- CaVO₂H (space group P4/mmm, #123): SOGGA (remark: not the ground state; doubtful) volume 10.0 Å³/atom